DFT results

Q: What does PBEsol give for MgCrCo2B4 in Pmmm?
A: The lowest Γ-point phonon frequency excluding acoustic modes (imaginary reported as negative) is 142.9 1/cm.

Q: What does HSE06 give for Pd4Zn3Al in I4/mmm?
A: The lowest Γ-point phonon frequency excluding acoustic modes (imaginary reported as negative) is 88.29 1/cm.